Calculated properties

* K₂PrSbS₄(101) (P2₁, monoclinic): r²SCAN+rVV10 (remark: 4f levels left out) ionization energy 4.39 eV
* Be₂SiO₄ (Pnma, orthorhombic): DFT (r2SCAN) density 3.00 g/cm³, energy above competing phases 71 meV/atom, cohesive energy 6.32 eV/atom; vs experimental value: Be2SiO4 (phenacite, R-3): density 3 g/cm³
* Mg4Ti7VO16 (R-3m): DFT (r2SCAN) largest atomic moment 1.93 μB, magnetisation 0.00 T, size of the spin polarisation at Fermi level 0.00 %, lead of parallel spins over the best other order -26 meV per magnetic atom
* GeSi₂ (I-4m2, tetragonal): a fit to the RPA's screening (on r²SCAN's bands) inverse range of the screening 1.22 Å⁻¹
* Ba₄PdSb₂(100) (I-42d, tetragonal): DFT (r2SCAN) (remark: may be polar) surface energy 0.60 J/m2
* Be₃CoS₄ (P3m1, trigonal): DFT (r2SCAN) density 2.92 g/cm³, energy above competing phases 25 meV/atom, cohesive energy 4.51 eV/atom
* BiCuOSe (P4/nmm, tetragonal): r²SCAN+rVV10 density 8.95 g/cm³, energy above competing phases -11 meV/atom, cohesive energy 3.82 eV/atom; vs experimental value: density 8.9 g/cm³ (ZrCuSiAs type, 298 K, theoretical density from lattice parameters)
* Ti₂TaFe₂NiAs₃ (I-4m2, tetragonal): DFT (r2SCAN) density 8.41 g/cm³, energy above competing phases 21 meV/atom, cohesive energy 5.05 eV/atom